Calculated properties

[hybrid DFT (HSE06)] SrMg4 (I4/m), (110) surface, 5.1 Å film: density of states within about 0.2 eV of the Fermi level = 0.502 states/eV per atom